ZrAgYS4 in Imma, neutral Y vacancy (VY), 28 atoms per supercell, pure elements as reference / HSE06 (remark: doubtful: it includes the strain energy of another functional's geometry) / E_form: 10.47 eV
BiZr in P213, neutral antisite Bi on the Zr sublattice (BiZr), 32-atom supercell, Zr-rich conditions / HSE06 (remark: doubtful: it includes the strain energy of another functional's geometry) / E_form: 3.51 eV
Mg3CrN4 in Pmn21 / PBEsol / bulk modulus B_0: 130 GPa
monoclinic Pt3Si / HSE06 (remark: doubtful: it includes the strain energy of another functional's geometry) / formation energy per atom: -0.66 eV atom⁻¹; vs lab value: Pt3Si (phase not stated): formation enthalpy -210.9 kJ/mol
PbCaBa in P4/nmm, (1 0 0) face, 10.5 Å thick / N12-SX / conduction band minimum below the vacuum level: 2.15 eV
MoTaN in P4/nmm, (1 0 1) face, 11.4 Å thick / r²SCAN+SOC / calculated band gap: 0.00 eV
Co12MoNb2Ta in I4mm, neutral antisite Ta on the Co sublattice (TaCo) (site 1 of 4), 32 atoms per supercell, pure elements as reference / HSE06 (remark: doubtful: it includes the strain energy of another functional's geometry) / E_form: 0.51 eV
IrFe3 in R-3m, (0001) face, 5.1 Å thick / r2SCAN / magnetic moment: 2.35 Bohr magnetons per atom
CdAg2SiS4 in I-42m / r²SCAN+SOC / hole effective mass (harmonic mean over directions): 0.979 m₀
Fe4Ti3Zr in P4/mmm, neutral Fe vacancy (VFe), 32-atom simulation cell / PBEsol / N(E) within ~0.4 eV of E_F: 0.509 states/eV per atom
CsSrBiBr6 in P312 / PBEsol / minimum optical phonon frequency ω_min at the Γ point (imaginary modes negative): 12.23 cm^-1
MgBa2F6 in I4/mmm / WC / m_e*: 0.50 m₀
ZnMoZrHf in P4mm, Nb incorporated on the Zr sublattice (NbZr), substituted fraction x = 1/8 / r2SCAN / N(E) within ~0.4 eV of E_F: 0.803 states/eV per atom
Al4Cu2Fe in R-3m, (10-11) face, 10.5 Å thick / PBEsol / N(E) within ~0.2 eV of E_F: 0.434 states/eV per atom
AgMg2Ca3 in P4/mmm / MGGAC / N(E) within ~0.2 eV of E_F: 0.722 states/eV per atom
CoIr4 in I4/m, (1 1 0) face, 8.4 Å thick / LDA / N(E) within ~0.2 eV of E_F: 1.432 states/eV per atom / DOS spin polarization near E_F: -17.32 % / max. atomic spin moment m_s: 1.067 μB
CsVMo2O8, (10-10) film, about 15 Å thick / HSE06 / max. atomic spin moment m_s: 1.524 μB
BiRhS2 in R-3m, O incorporated on the S sublattice (OS), substituted fraction x = 1/14 / HSE06 / N(E) within ~0.4 eV of E_F: 0.124 states/eV per atom
FeTeO3F in P21/c, neutral O vacancy (site 3 of 3), 48-atom cell / HSE06 (remark: not the ground state; doubtful) / calculated largest energy gap near the Fermi level: 1.027 eV
RbCsTeSe in P3m1 / PBEsol / calculated largest energy gap near the Fermi level: 0.476 eV / calculated energy of the lowest unoccupied state relative to the highest occupied state: 0.476 eV
NiPdCaSrAs4 in P1 / r2SCAN / formation energy per atom: -0.81 eV atom⁻¹
CrBa3O5 in I4/mcm, neutral Ba vacancy (VBa) (8-fold site), 36-atom simulation cell / PBEsol / total magnetization of the cell: 6 μB / max. atomic spin moment m_s: 1.164 μB
Ni2Co3Ru2 in Cm, (0 1 0) face, 3.6 Å thick / HSE06 / magnetic moment: 1.72 Bohr magnetons per atom
RuSn2 in I4/mcm, Fe substituting for Ru, 25% Fe / PBEsol+SOC / N(E) within ~0.4 eV of E_F: 0.686 states/eV per atom / total magnetization of the cell: 2.223 μB / max. atomic spin moment m_s: 2.037 μB / highest atom-resolved orbital moment m_L in absolute value: 0.084 μB